At the r²SCAN level, Cu3HgC (Pm-3m) shows a density of states within about 0.2 eV of the Fermi level of 0.275 states/eV per atom.
According to PBEsol, In3Al2P5 (I-4m2) (+2% biaxial strain in the (001) plane) has a mean electron mass of 0.14 m_e.
According to HSE06@PBE, SnSiO4 (I41md) (+2.4% biaxial strain in the (001) plane, other dimensions held) has a calculated smallest direct gap of 3.979 eV.
At the GFN1-xTB (tight binding) level, ZrSi5N8 (R-3m) (remark: without LO-TO splitting) shows a top optical phonon of 757 cm-1.
According to PBE, Ga3AlN4 (P3m1) has a lattice constant a of 3.195 Å, a lattice constant c of 10.39 Å, a density of 5.282 g/cm³ and a mean distance to the nearest neighbour of 1.942 Å.
According to LDA, ordered Hf0.25Ti0.75Si (Pm) has a lattice constant a of 6.514 Å, a lattice constant b of 3.631 Å, a lattice constant c of 10.00 Å, a density of 6.100 g/cm³, a mean distance to the nearest neighbour of 2.474 Å and a β of the conventional cell of 90.06 °.
At the PET-OMat-S (machine-learned potential) level, TaSi3C4 (Cm) shows a volume of 11.0 Å³/atom.
At the PBEsol level, ordered CdSe0.5Te0.5 (P3m1) shows a lowest optical phonon at the zone centre (negative if imaginary) of 31.33 cm⁻¹.
At the rev-vdW-DF2 level, Cr2OTeI2 (Pmm2) shows a density of 5.488 g/cm³, a mean distance to the nearest neighbour of 2.460 Å, a lattice constant a of 3.490 Å, a lattice constant b of 5.282 Å, a lattice constant c of 8.230 Å and a mean distance from the I site to its 2 nearest neighbours of 2.762 Å.
At the rVV10 level, GeSiCSn (P3m1) shows a lattice constant a of 3.330 Å, a lattice constant c of 23.61 Å, a density of 5.085 g/cm³ and a mean distance to the nearest neighbour of 2.252 Å.
At the PBEsol level, GeBiSbSe4 (I-4m2) shows a lattice constant a of 5.710 Å, a lattice constant c of 11.29 Å, a density of 6.490 g/cm³ and a mean distance to the nearest neighbour of 2.800 Å.
According to PET-OMat-S (machine-learned potential), Ge2SnN4 (Cc) has an elastic Debye temperature of 497.9 K.